DFT results

| formula | space group | case | theory | remark | result | experimental value |
|---|---|---|---|---|---|---|
| TiMo3S8 | Imm2 | - | GFN1-xTB (tight binding) | doubtful: it relaxed to a cell whose proportions differ from the given one's by over 8% | DOS near E<sub>F</sub> (about ±0.4 eV) 0.400 states/eV per atom | - |
| KLiMn<sub>3</sub>Se<sub>6</sub> | #5 | at 12 GPa | PBEsol | - | DOS near E<sub>F</sub> (about ±0.4 eV) 0.550 states/eV per atom; spin polarization near the Fermi level -21.78 % | - |
| ZrHf3Si4 | Pm | - | r2SCAN | - | DOS near E<sub>F</sub> (about ±0.4 eV) 0.255 states/eV per atom; energy relative to the Cmc21 ordering with 40% unlike pairs 0.092 meV/atom | - |
| Th<sub>2</sub>MnN<sub>3</sub> | #12 | - | PBEsol | - | DOS near E<sub>F</sub> (about ±0.4 eV) 0.411 states/eV per atom; maximum local spin moment 1.401 μ_B | - |
| HfZr<sub>2</sub>N<sub>3</sub> | #10 | - | PBE | - | DOS near E<sub>F</sub> (about ±0.4 eV) 0.310 states/eV per atom; total energy with respect to the P21/m-ordered phase 3.489 meV/atom | - |
| ZrCo<sub>6</sub>Ge<sub>3</sub>Si<sub>3</sub> | #187 | +1.6% uniaxial strain along [1-100], other dimensions held | AM05 | - | DOS near E<sub>F</sub> (about ±0.4 eV) 0.715 states/eV per atom | - |
| NbW<sub>3</sub>Te<sub>8</sub> | #6 | - | r2SCAN | - | DOS near E<sub>F</sub> (about ±0.4 eV) 0.314 states/eV per atom | - |
| RuCo3Si8 | C2/m | - | PBEsol | - | DOS near E<sub>F</sub> (about ±0.4 eV) 0.405 states/eV per atom | - |
| HfTiV<sub>2</sub>O<sub>8</sub> | #35 | +2% biaxial strain in the (010) plane, other dimensions held | r2SCAN | doubtful | DOS near E<sub>F</sub> (about ±0.4 eV) 0.332 states/eV per atom | - |
| Ba<sub>2</sub>La<sub>2</sub>MnO<sub>6</sub> | #139 | - | PBEsol | doubtful: the average over energy may be far from the value at the Fermi level itself, and can even change the other way | DOS near E<sub>F</sub> (about ±0.4 eV) 0.199 states/eV per atom | - |
| MoNbTi<sub>2</sub>O<sub>8</sub> | #12 | - | LDA+U | - | DOS near E<sub>F</sub> (about ±0.4 eV) 0.222 states/eV per atom; spin polarization near the Fermi level 21.83 %; maximum local spin moment 1.930 μ_B | - |
| HfTiVN<sub>3</sub> | #164 | P-3m1 order with 0% unlike pairs | r2SCAN | - | DOS near E<sub>F</sub> (about ±0.4 eV) 0.522 states/eV per atom; total energy with respect to the P3m1-ordered phase 7.911 meV/atom | - |
| AuCu<sub>2</sub>Sn<sub>3</sub> | #8 | - | r²SCAN+D3(BJ) | - | DOS near E<sub>F</sub> (about ±0.4 eV) 0.336 states/eV per atom | - |
| Ga<sub>5</sub>AlN<sub>5</sub>P | #156 | at 8 GPa | LDA | - | DOS near E<sub>F</sub> (about ±0.4 eV) 0.056 states/eV per atom | - |
| ZrTiSe<sub>2</sub>S<sub>2</sub> | #156 | +0.5% biaxial strain in the (0001) plane | PBE+D3(BJ) | - | DOS near E<sub>F</sub> (about ±0.4 eV) 0.237 states/eV per atom; elastic strain energy 0.374 meV/atom; mean in-plane normal stress in the tension-positive convention 0.642 GPa | - |
| ReMoO6 | P4212 | - | PBE | - | DOS near E<sub>F</sub> (about ±0.4 eV) 0.163 states/eV per atom | - |
| Fe6PdSn4 | R-3m | - | PBEsol | - | DOS near E<sub>F</sub> (about ±0.4 eV) 0.716 states/eV per atom; spin polarization near the Fermi level -38.00 %; maximum local spin moment 2.086 μ_B | - |
| Pt<sub>3</sub>Fe | #123 | +1.2% biaxial strain in the (001) plane | PW91 | - | DOS near E<sub>F</sub> (about ±0.4 eV) 0.919 states/eV per atom; maximum local spin moment 3.348 μ_B | unstrained Pt3Fe (phase not stated): ordered moment 3.3 μB (for Fe) |
| AgAl<sub>5</sub> | #59 | at 1.5 GPa | r2SCAN | - | DOS near E<sub>F</sub> (about ±0.4 eV) 0.376 states/eV per atom | - |
| Nb<sub>7</sub>Co<sub>6</sub> | #166 | - | PBEsol | - | DOS near E<sub>F</sub> (about ±0.4 eV) 1.067 states/eV per atom | - |
| NbTi3O8 | P2/m | +0.5% biaxial strain in the (010) plane | WC | doubtful | DOS near E<sub>F</sub> (about ±0.4 eV) 0.313 states/eV per atom | - |
| SnC<sub>8</sub>Si | #1 | - | PBE | - | DOS near E<sub>F</sub> (about ±0.4 eV) 0.075 states/eV per atom | - |
| C36 NbCo<sub>2</sub> | - | +2.4% uniaxial strain along [1-100] | PBEsol | - | DOS near E<sub>F</sub> (about ±0.4 eV) 1.512 states/eV per atom; elastic strain energy 6.969 meV/atom; uniaxial stress (+ tensile, − compressive) 7.652 GPa | - |
| MoB<sub>2</sub> (molybdenum diboride) | #194 | at 8 GPa | RPBE | - | DOS near E<sub>F</sub> (about ±0.4 eV) 0.276 states/eV per atom | - |
| VRu<sub>2</sub>TaO<sub>8</sub> | #35 | on the lattice of VNb2TaO8 | PBEsol | - | DOS near E<sub>F</sub> (about ±0.4 eV) 0.448 states/eV per atom; spin polarization near the Fermi level -1.88 %; maximum local spin moment 0.280 μ_B | - |
| Nb<sub>3</sub>WO<sub>8</sub> | #65 | +2% biaxial strain in the (010) plane, other dimensions held | PBEsol | - | DOS near E<sub>F</sub> (about ±0.4 eV) 0.476 states/eV per atom; elastic strain energy 17.54 meV/atom; mean in-plane normal stress in the tension-positive convention 12.34 GPa | - |
| HfTi<sub>4</sub>S<sub>3</sub>Se<sub>7</sub> | #156 | - | r²SCAN+D3(BJ) | - | DOS near E<sub>F</sub> (about ±0.4 eV) 0.184 states/eV per atom | - |
| Zr<sub>10</sub>Al<sub>6</sub>O | #162 | -1.2% biaxial strain in the (11-20) plane | PBE | - | DOS near E<sub>F</sub> (about ±0.4 eV) 0.847 states/eV per atom; mean in-plane normal stress in the tension-positive convention -2.315 GPa | - |
| Ni<sub>2</sub>CuPb | #156 | - | LDA | - | DOS near E<sub>F</sub> (about ±0.4 eV) 0.657 states/eV per atom | - |
| SbB<sub>7</sub>N<sub>8</sub> | #38 | - | GFN1-xTB (tight binding) | - | DOS near E<sub>F</sub> (about ±0.4 eV) 0.236 states/eV per atom | - |
| Zr<sub>2</sub>SSe<sub>3</sub> | #156 | - | rev-vdW-DF2 | doubtful | DOS near E<sub>F</sub> (about ±0.4 eV) 0.272 states/eV per atom | - |
| ScMn<sub>2</sub>AlC | #123 | no spin | MS2 | - | DOS near E<sub>F</sub> (about ±0.4 eV) 0.730 states/eV per atom | - |